Computed values

compound, symmetry, system, functional, result
SrLaPt2P2, P63/mmc, "neutral Pt interstitial, 48-atom cell", DFT-PBEsol, density of electronic states g(E) within roughly 0.4 eV on either side of the Fermi level 0.352 states/eV per atom
Ti5ZnGa2, C2/m, -, DFT-PBEsol, density of electronic states g(E) within roughly 0.4 eV on either side of the Fermi level 0.952 states/eV per atom
monoclinic HfCr2Al5, C2/m, "Nb_Hf, 1 in 4", vdW-DF2, density of electronic states g(E) within roughly 0.4 eV on either side of the Fermi level 0.750 states/eV per atom; spin polarisation of the electronic states near the Fermi level 25.13 %; net μ_spin per cell 19.91 μ_B; largest local spin magnetic moment μ_spin 2.580 μ_B
trigonal BaIrRhO6, P312, "F_i^{0}, 27-atom cell", DFT-r2SCAN, density of electronic states g(E) within roughly 0.4 eV on either side of the Fermi level 0.515 states/eV per atom
Hf3Ti2C2N3, R-3m, "neutral Ti-on-Hf antisite (next to 6 C), 40-atom cell", MVS, density of electronic states g(E) within roughly 0.4 eV on either side of the Fermi level 0.287 states/eV per atom
tetragonal HfRh4Zn2Al, P4/mmm, "Ag_Rh, 1 in 16", DFT-HSE06, density of electronic states g(E) within roughly 0.4 eV on either side of the Fermi level 0.145 states/eV per atom
tetragonal Ag3GeS4, I-42m, "Vac_Ge^{0}, 32-atom cell", DFT-r2SCAN, density of electronic states g(E) within roughly 0.4 eV on either side of the Fermi level 0.623 states/eV per atom
monoclinic Sr7In3O2, P2/m, -, DFT-PBEsol, density of electronic states g(E) within roughly 0.4 eV on either side of the Fermi level 0.484 states/eV per atom
tetragonal Sr2CoO2Cl2, I4/mmm, "Cu_Co, 1 in 5", BEEF-vdW, density of electronic states g(E) within roughly 0.4 eV on either side of the Fermi level 0.281 states/eV per atom; spin polarisation of the electronic states near the Fermi level -66.04 %; net μ_spin per cell 9.427 μ_B; largest local spin magnetic moment μ_spin 2.174 μ_B
tetragonal Ta4W5, I4/mmm, -, r2SCAN+D3(BJ)-ATM, density of electronic states g(E) within roughly 0.4 eV on either side of the Fermi level 0.652 states/eV per atom
hexagonal Ba5Ga5Si, P-6m2, "Vac_Ga^{0} (4-fold site), 33-atom cell", DFT-r2SCAN, density of electronic states g(E) within roughly 0.4 eV on either side of the Fermi level 0.355 states/eV per atom
trigonal TiMo3S4Se4, P3m1, "Vac_S^{0} (site 1 of 4), 36-atom cell", HSE06+D3(BJ), density of electronic states g(E) within roughly 0.4 eV on either side of the Fermi level 0.108 states/eV per atom
tetragonal Sr2CaLaIr, P4/mmm, -, vdW-DF, density of electronic states g(E) within roughly 0.4 eV on either side of the Fermi level 0.742 states/eV per atom
orthorhombic NbRhNi2, Pmmn, "Pd_Rh, 1 in 8", r2SCAN+rVV10, density of electronic states g(E) within roughly 0.4 eV on either side of the Fermi level 0.615 states/eV per atom
B2 PdCu, -, "Ta_Cu, 1 in 16", DFT-HSE06, density of electronic states g(E) within roughly 0.4 eV on either side of the Fermi level 0.200 states/eV per atom
orthorhombic Sc4Sb3Se, Cmmm, "Nb_Sb (site 1 of 2), 1 in 12", r2SCAN+SOC, density of electronic states g(E) within roughly 0.4 eV on either side of the Fermi level 0.372 states/eV per atom